* Ta3Mo4 (I4/mmm): TASK DOS within ~0.2 eV of E_F 0.476 states/eV per atom
* Sc3RhAl3Si2 (P-62m): r²SCAN DOS within ~0.2 eV of E_F 0.324 states/eV per atom
* LaFeSi3 (I4mm), (100) surface, 8.3 Å film: HISS DOS within ~0.2 eV of E_F 0.338 states/eV per atom
* MgCu₂Zn₄ intermetallic (R-3m, no. 166), (10-11) facet, thickness t = 10.8 Å: HISS (remark: doubtful: the cells may differ in a second way, such as a distortion that only some of them made, so their differences needn't come from the stated change) DOS within ~0.2 eV of E_F 0.251 states/eV per atom
* V₆Mo intermetallic (R-3, no. 148): vdW-DF-cx DOS within ~0.2 eV of E_F 1.481 states/eV per atom
* VRuNiGa intermetallic (I-4m2, no. 119): HSE06 DOS within ~0.2 eV of E_F 0.179 states/eV per atom, average Fermi velocity 2.723 10⁵ m/s
* AgIn, (100) film, about 13 Å thick (on the ordered crystal's own axes), with Al for the outermost In: r²SCAN (remark: doubtful) DOS within ~0.2 eV of E_F 0.301 states/eV per atom
* Ta₅Fe intermetallic (P4/mmm, no. 123), (1 0 1) facet, thickness t = 9.1 Å: PBEsol DOS within ~0.2 eV of E_F 0.869 states/eV per atom, DOS spin polarization near E_F 2.87 %, largest single-site spin moment (m_max) 0.509 μ_B
* titanium vanadium germanide (TiVGe) (P4/nmm, no. 129), (1 0 1) facet, thickness t = 9.5 Å: PBEsol DOS within ~0.2 eV of E_F 0.951 states/eV per atom
* Au8Sb, (110) film, about 13 Å thick, with Ag for the outermost Au: HSE06 DOS within ~0.2 eV of E_F 0.277 states/eV per atom
* Pd4AuSn (C2/m): HISS DOS within ~0.2 eV of E_F 0.266 states/eV per atom
* sodium palladium thallium fluoride (NaPdTl₂F₆) (I4/mmm, no. 139), (1 0 0) facet, thickness t = 11.9 Å: r2SCAN+SOC DOS within ~0.2 eV of E_F 0.508 states/eV per atom